DFT (PBEsol) gives Re_3 on clean β-Mo2N(001) (remark: the same calculation in r2SCAN+rVV10 missed its lab check; reactions weren't searched for, so a lower one may exist) an energy of a form that breaks surface bonds, relative to the lowest intact form of -1.72 eV. HSE06 hybrid DFT gives the Cl_C–P_Si complex in 4H-silicon carbide (4H polytype, charge +1, spin 1/2, on the hexagonal site of C and the hexagonal site of Si, about Cs symmetry, nucleus: Si with 3 C at 1.83 Å and 1 Cl at 2.46 Å, with the most spin) (remark: the isotropic part lacks core polarization) a principal ²⁹Si hyperfine value (smallest in size) of -55.6 MHz, a principal ²⁹Si hyperfine value (middle in size) of -55.7 MHz and a principal ²⁹Si hyperfine value (largest in size) of -186 MHz. RPBE on rescaled rev-vdW-DF2 geometries predicts that Si-terminated C49-TiSi2(021) with subsurface interstitial O (axes a < c < b, the most weakly bound atom of an adsorbed layer of 9.8 O atoms/nm² (8 per cell), with the others left on the surface, most stable site 2.37 to 4.73 Å deep) (remark: the same calculation in rev-vdW-DF2 missed its lab check on pure metals; the real surface would probably be partly covered by its own adatoms; the layer reconstructs the surface, and other reconstructions may be lower; a whole plane shifted sideways, so it may depend on the slab's size) has an energy relative to O on the surface of 2.36 eV. RPBE gives Mo substituting for Ni at the coincidence interface of NiAl(110) with Ru(0001) (one solute atom per 0.93 nm², matched at 8:15 surface cells, rotated by 30°, Ru strained by -0.2% and -2.2%) (remark: the same calculation in r2SCAN missed its lab check; an idealized interface, with no sites tried inside the Ru; the conductor would break within itself first) a Rice-Wang change in the work of separation per solute atom (negative if embrittling) (solute on the NiAl fracture surface) of 0.62 eV. PBE0-D3(BJ)/SMD//B3LYP-D4 predicts that the cleavage of the Si-O bond in the HSQ model cluster SiH2(OSiH3)-OSiH3 by aqueous F⁻ (explicit solvation by 3 further H2O, 1 mol dm⁻³ etchant, by an associative mechanism) (remark: this method missed its lab check; rough, as its top isn't a saddle) has a Gibbs energy barrier at 25 °C (largest rise from the reactants or any minimum reached first) of 67.0 kJ/mol and a log10 of the Eyring rate per bond in s⁻¹ (25 °C, 1 mol/L of etchant) of 1.0. HSE06 hybrid DFT predicts that As on Ga's site near the interface of Al2O3 on As-terminated GaAs(001) (5.2 Å into the GaAs from interface 2, the lower As-terminated (001) face of GaAs against Al2O3, at a site bonded to 4 As) (remark: one site in one model; this method missed its lab check) has an effective correlation energy U (charge +1) of 0.31 eV. r2SCAN-D4//ωB97X-D3(BJ) gives the prereaction complex for the ligand exchange InCl3(g) + SiH(CH3)3(g) → InHCl2(g) + SiCl(CH3)3(g) (singlet state) (remark: not checked against measurements) an enthalpy at 298 K relative to the separated reactants of -55.1 kJ/mol. r2SCAN+rVV10 predicts that a surface O atom (bonded to H and Zr, and to Si of the adsorbate; 0.9 Å above the adsorbate-free surface's top heavy atom) beside intact adsorbed SiCl4 on (-111)-oriented monoclinic ZrO2 after surface hydroxylation (4.5 × 10¹⁴ OH/cm² in bridging sites) (θ = 0.75 nm⁻²) (remark: partly dissociated, with a bond stretched by over 18%; a bond of the surface opens) has a bond length O-H of 0.96 Å, a bond length O-Zr of 2.21 Å and a bond length O-Si (to the adsorbate) of 1.75 Å. r2SCAN meta-GGA predicts that an O atom (bonded to 2 Ga and 1 Zn; 3.25 Å from the defect) at an O vacancy (charge +2; the missing O was bonded to 3 Ga; nearest metals Ga at 1.7 Å, Ga at 2.3 Å, Ga at 2.3 Å, Ga at 3.4 Å and Ga at 3.6 Å) in amorphous In-Ga-Zn-O (In:Ga:Zn = 1:4:1) (remark: not checked against measurements; a learned potential made the glass; without the cell's charged background, about 0.2 eV higher per unit of positive charge; with the core hole its sign may differ) has an initial-state O 1s binding-energy shift (relative to its element's mean in the defect-free film) of -0.33 eV and an initial-state O 1s binding-energy shift (relative to the same atom without the defect) of 0.18 eV. r2SCAN meta-GGA gives the Mg_Ge defect in germanium (Ge) (experimental lattice constant, charge state -2, T_d symmetry) (remark: the cell may be too small) a mean distance from Mg to 4 Ge neighbours (for the defect's Mg, 64-site cell, one k-point) of 2.485 Å and a net spin moment of 0 μB. harmonic transition-state theory on optB88-vdW//rev-vdW-DF2 predicts that the reaction Ru(acac)2(CO)2* → Ru(acac)(CO)2* + acac* on Al/Ru-terminated RuAl(110) (acac: acetylacetonate) (remark: the same calculation in rev-vdW-DF2 missed its lab check on barriers; DFT didn't follow the whole path) has a log10 of the forward rate constant in s⁻¹ (200 °C) of 5.3, a log10 of the forward rate constant in s⁻¹ (300 °C) of 6.7, a log10 of the forward rate constant in s⁻¹ (400 °C) of 7.7, a log10 of the backward rate constant in s⁻¹ (300 °C, per site at unit coverages) of -6.8 and a log10 of the reaction probability per collision from the gas (300 °C) of 0.0. RPBE//rev-vdW-DF2 predicts that H* on Si-terminated PtSi(011) (b < a < c) pre-covered with 15.8 Si nm⁻² (slab cell with a surface area of 1.58 nm²) (remark: the same calculation in rev-vdW-DF2 missed its lab check on clean surfaces; the surface itself rearranges; the layer rearranges into a lower form than its reference; an adsorbed state may be short-lived; the search may have missed a lower arrangement of the layer) has a formation energy (against H2(g)) of -0.47 eV and a change in adsorption energy from the clean surface (positive if weaker) of 0.12 eV. DFT (PBEsol) gives the C_N defect in β-silicon nitride (N site at 2c on the 3-fold axis, defect charge +1, off-site C) a distance from C to N (the nearest N among the neighbors of C and of its starting site) of 1.66 Å, a stretching force constant between C and N (the nearest N among the neighbors of C and of its starting site) of 2.9 eV/Å², a distance from C to Si (the 3 nearest Si among the neighbors of C and of its starting site) of 1.91 Å and a stretching force constant between C and Si (the 3 nearest Si among the neighbors of C and of its starting site) of 10.2 eV/Å². RPBE-D3//r2SCAN+rVV10 gives MoO2Cl2 on the bare, symmetric-dimer (2×1)-reconstructed diamond(100) surface (molecular adsorbate, areal density 0.99 nm⁻²) (remark: the same calculation in r2SCAN+rVV10 missed its lab check; partly dissociated, with a bond stretched by over 18%) an adsorption energy (negative if bound) of -2.33 eV. HSE06 at r2SCAN's lattice gives Be on In's site next to N on P's site in zinc-blende InP (F-43m) (charge +2, Cs symmetry) a bond length Be-N (at the defect, 64-site cell, one k-point) of 1.543 Å. r2SCAN ΔSCF on r2SCAN+rVV10 geometries gives a surface Ge atom (bonded to H and 3 Si; 2.0 Å below the adsorbate-free surface's top heavy atom) beside reacted trisilylamine (split into ClH8NSi3 (with Cl from the slab, with no bond to the surface) and H (on Ge)) on Si0.5Ge0.5(100)(2×1) surface with one chlorine atom bonded to each end of every dimer (θ = 0.82 nm⁻²) (remark: its lab check passed, but had no case like this; one random arrangement of the alloy; a 3p hole stands in for the 3d one; other products may be lower) a core-level Ge 3d5/2 binding energy (from the vacuum level of the adsorbate-free surface, calibrated to one measured line) of 35.10 eV, a core-level Ge 3d5/2 binding-energy shift (relative to the substrate's own line) of 0.12 eV, an initial-state part of the Ge 3d5/2 shift (relative to the substrate's own line) of -0.12 eV and a final-state (screening) part of the Ge 3d5/2 shift (relative to the substrate's own line) of 0.24 eV. transition-state theory on RPBE//r2SCAN+rVV10 gives the reaction O-VCl3* + H2O + H2O → O-VCl2(OH)* + HCl + H2O (co-reactant's ligand exchange; following O-H* + VCl4 → O-VCl3* + HCl; the grafted V is bonded to one O and one OH of the surface) on hydroxylated α-cristobalite SiO2(101) with 4.9 single silanols per nm² (in-plane supercell area 1.63 nm²) (remark: r2SCAN+rVV10 missed its lab check on barriers; the products lie above the transition state) a log10 of the rate constant of crossing the barrier in s⁻¹ (from the adsorbed state, 100 °C) of 3.1, a log10 of the rate constant of crossing the barrier in s⁻¹ (from the adsorbed state, 200 °C) of 5.0, a log10 of the rate constant of crossing the barrier in s⁻¹ (from the adsorbed state, 300 °C) of 6.2 and a log10 of the rate constant of crossing the barrier in s⁻¹ (from the adsorbed state, 400 °C) of 7.1. r2SCAN on HSE06 geometries predicts that Mn on Hf's site in HfSiO4 (I41/amd) (charge +1, spin 2, about Cs symmetry, nucleus: Mn with 6 O at 1.89 to 2.10 Å, part of the defect and with the most spin) (remark: transition-metal guests' couplings missed their lab check; the ground state is unsure; the orbital term is left out, and may be large) has an isotropic ⁵⁵Mn hyperfine coupling a of -93.1 MHz and an axial ⁵⁵Mn hyperfine coupling b (A∥ = a + 2b) of 3.82 MHz. r2SCAN on r2SCAN+rVV10 geometries gives free-standing TiO2(001) (α-PbO2-type parent phase, Pbcn, No. 60, thickness of 6 cation layers) (2×1 slab with HF adsorbed on both sides, 2 per 50 Å² on each, indexed to a 4.5 × 5.5 × 4.9 Å cell) (remark: not checked against measurements; sensitive to the arrangement of H) a magnitude of the difference between its faces' vacuum levels of 0.00 eV. ωB97M-V/SMD//B3LYP-D4 predicts that HF2⁻-mediated Ta–O bond scission in the Ta2O5 model cluster TaO(OH)2-OTaO(OH)2 in water (explicit solvation by 4 further H2O, 1 mol dm⁻³ etchant, mechanism in which the metal first coordinates the new ligand) (remark: this method missed its lab check; includes the metal's uptake of water; the metal may hold too few waters; forms with a further bridge, which can be much lower, were left out) has an electronic energy of the fourth transition state relative to the separated reactants (Ta-O breaks) of -181.3 kJ/mol and an electronic energy of the product complex relative to the separated reactants of -203.7 kJ/mol. r2SCAN meta-GGA predicts that interfacial Ca at coincident Mo(001)/TiN(001) (area per solute 0.79 nm², supercell with 8:9 surface cells, rotation angle 45°, in-plane strains in TiN of -0.7% and -0.7%) (remark: this method missed its lab check; an idealized interface, with no sites tried inside the TiN) has a Rice-Wang change in the work of separation per solute atom (negative if embrittling) (solute on the Mo fracture surface) of -2.15 eV and a change in the work of separation per area (solute on the Mo fracture surface) of -0.43 J/m². HSE06 ΔSCF on r2SCAN geometries predicts that a Zn atom (neighbours O at 1.94, 1.94, 1.97 and 1.99 Å; nearest metal Zn at 2.94 Å; 3.94 Å from the defect) at an O vacancy (charge +2; the missing O was bonded to 4 In; nearest metals In at 2.4 Å, In at 2.4 Å, In at 2.7 Å, In at 2.9 Å and Zn at 3.6 Å) in amorphous In-Zn oxide (In:Zn = 2:1) (remark: not checked against measurements; a learned potential made the glass; without the cell's charged background, about 0.2 eV higher per unit of positive charge) has a core-level Zn 2p binding-energy shift (relative to its element's mean in the defect-free film) of 0.11 eV. r2SCAN on a learned potential's geometries gives one additional S atom incorporated in an amorphous Ta36Si14N50 matrix (mean across supercells) (remark: a learned potential made the glass; too high, as those sites weren't relaxed in DFT) a median energy of its other sites above the most stable of 3.73 eV. HSE06 on r2SCAN geometries gives Si (Fd-3m) with O on 3.12% of the Si sites (1.5×10²¹ cm⁻³) (periodic array of neutral dopants, at the undoped r2SCAN lattice, site symmetry mm2, no spin-orbit coupling) (remark: not checked against measurements; the host is distorted throughout the cell) a shift of the valence band edge on doping (aligned at the host's cores) of -0.131 eV, a spectral weight kept by the valence band edge of 72 %, a share of the valence band edge on O of 1.8 %, a shift of the conduction band edge on doping (aligned at the host's cores) of 0.042 eV, a spectral weight kept by the conduction band edge of 90 % and a share of the conduction band edge on O of 1.6 %. TASK predicts that interstitial hydrogen near the interface of amorphous SiO2 on (010) β-Ga2O3 (site in a-SiO2 at 1.6 Å from interface no. 2, bound to 1 O in the +1 state and to 1 Ga in the -1 state) (remark: one site in one model; a metastable level in HSE06; includes a wider rearrangement of the stack; the H stays a proton, with its electrons on the stack's own atoms; its depth differs with its charge; the same calculation in HSE06 missed its lab check) has a transition level above valence band of β-Ga2O3 (0/-1) of 1.79 eV. HSE06 hybrid DFT gives Ti on Mg's site next to a vacancy of O in MgO (Fm-3m) (charge +1, spin 1/2, about C2v symmetry, nucleus: O with 6 Mg at 2.07 to 2.11 Å, 4.67 Å from the atom with the most spin, mean of 2 alike) a principal ¹⁷O hyperfine value (smallest in size) of 2.27 MHz, a principal ¹⁷O hyperfine value (middle in size) of 2.30 MHz, a principal ¹⁷O hyperfine value (largest in size) of 2.95 MHz and a core-polarization part of the isotropic ¹⁷O hyperfine coupling of -0.21 MHz. PBEsol on HSE06 geometries gives the Re_Ga defect in monoclinic gallia (charge +3, spin 1/2, on the Ga site with 6 O at a mean 2.00 Å, about Cs symmetry, nucleus: Ga with 6 O at 1.89 to 2.16 Å, 3.17 Å from the atom with the most spin, mean of 2 alike) (remark: the isotropic part lacks core polarization) an isotropic ⁶⁹Ga hyperfine coupling a of 174 MHz and an axial ⁶⁹Ga hyperfine coupling b (A∥ = a + 2b) of 5.01 MHz. optB88-vdW//rev-vdW-DF2 gives CCHCHCCO adsorbed on Pt(111) (remark: the same calculation in rev-vdW-DF2 missed its lab check) a formation energy (against CH4(g), H2O(g) and H2(g)) of 6.00 eV. PBEsol on HSE06 geometries gives the Be_Ga–Vac_As complex in gallium(III) arsenide (GaAs) (charge +1, spin 1/2, about Cs symmetry, nucleus: Ga with 4 As at 2.45 to 2.48 Å, 4.04 Å from the atom with the most spin, mean of 2 alike) (remark: this charge is never the stable one) a net spin on the atom (in its Voronoi cell) of 0.016 electrons. HISS gives tin on the gallium site near the interface of a-HfO2 on a-InGa3Zn2O8 (2.6 Å into the amorphous InGa3Zn2O8 from interface 1, at a site bonded to 4 O, Fermi level at the VBM of amorphous InGa3Zn2O8, against grey Sn and α-Ga) (remark: one site in one model; a hybrid's energy for a metal is a doubtful reference; not checked against measurements) a formation energy (charge +1) of -1.41 eV. r2SCAN+rVV10 gives La- and Nb-codoped o-HfO2 (Pca2₁), La at 6.25% and Nb at 6.25% of the cation sublattice (Hf28La2Nb2O64 SQS supercell, one configuration, matched to the polar phase's (001) plane at -2% biaxial strain, own lowest-energy orientation) an effective coordination number of La of 6.8, a mean bond length of La of 2.363 Å, an effective coordination number of Hf of 6.7, a mean bond length of Hf of 2.131 Å, an effective coordination number of Nb of 6.3 and a mean bond length of Nb of 2.041 Å. r2SCAN+rVV10 predicts that In_Zn at the 180° domain wall parallel to (21-30) in hexagonal wurtzite ZnO (kinked IDB*, kink spacing 2½ cells, migrating by kink motion, charge state +1, one defect per 89 Å² of wall) (remark: not checked against measurements; uncorrected for its images' field, which can attract the wall) has a barrier for the wall to step through the defect (easier direction) of 0.236 eV, a barrier for the wall to step through the defect (harder direction) of 0.237 eV, a highest overall climb for the wall to pass the defect (easier direction) of 0.525 eV and a highest overall climb for the wall to pass the defect (harder direction) of 0.530 eV.